## (110) Hf2InB2 surface (Cmmm), t_film = 12.1 Å
PET-MAD-S 1.6 (machine-learned potential) results
surface energy: 2.3 J/m²

## Li2TeCl6 (P-31m), two-dimensional crystal, 1L
HSE06+D3 results
electron affinity: 4.0 eV

## CsHg2GaTe4 (I222)
r²SCAN results
lattice constant a: 7.210 Å
lattice constant b: 9.120 Å
lattice constant c: 9.762 Å

## tetragonal CsAgCl2
HSE results
computed band gap: 3.6 eV
experiment: CsAgCl2 (Cmcm): optical gap = 4.38 eV (powder, indirect, microcrystals grown with NaCl additive (Na/Ag = 0.5), Tauc plot)

## (110) Cr3CAs surface (Cmcm), t_film = 11.2 Å
r²SCAN results
remark: not the ground state; doubtful
mean distance to the nearest neighbour: 2.060 Å
distance between the film's outermost nuclei: 11.27 Å
shortest distance between two atoms: 1.876 Å

## In3AlN3P (P3m1), (11-20) surface, 5.3 Å film
GGA-PBEsol results
electron affinity: 4.6 eV

## Na2TiNi2S4 (P-1)
PBEsol+DMFT results
largest lasting moment of a d shell in the paramagnet: 0.238 μB
largest instantaneous moment of a d shell: 1.501 μB

## (001) alpha-Sr2CrO4 surface, t_film = 12.6 Å
r²SCAN results
density of states within about 0.2 eV of the Fermi level: 0.453 states/eV per atom
spin polarisation near the Fermi level: 100 %
largest spin moment on one atom: 1.977 μB

## V3Ag2 (I4/mmm), Ti substituting for V (8-fold site), 1 in 15
r²SCAN results
density of states within about 0.4 eV of the Fermi level: 0.804 states/eV per atom

## Cs2TlSb (P21/m), (010) surface, 7.1 Å film
HSE results
mean distance to the nearest neighbour: 3.309 Å
distance between the film's outermost nuclei: 6.226 Å
shortest distance between two atoms: 2.668 Å

## (001) β-KBH4 surface, t_film = 16.3 Å
MS2 results
ionization potential: 7.0 eV

## Sr4Ag (Fdd2), (010) surface, 3.8 Å film
EV93 results
density of states within about 0.2 eV of the Fermi level: 1.617 states/eV per atom

## Sc4CuTe (P2_1/m)
HSE results
density of states within about 0.4 eV of the Fermi level: 0.677 states/eV per atom

## Cd2Hg4Zn6Te5Se7 (C2)
r²SCAN results
hole mass (harmonic mean over directions): 0.149 m_e
energy of mixing from CdHg2Zn3Se6 and CdHg2Zn3Te6 in the Pmm2 structure: 7.164 meV/atom

## (110) Cd2OSe surface (I-42d), t_film = 3.9 Å
r2SCAN+D4 results
surface energy: 0.5 J/m²

## ZnGeSe (P3m1)
HSE results
volume: 20 Å³ per atom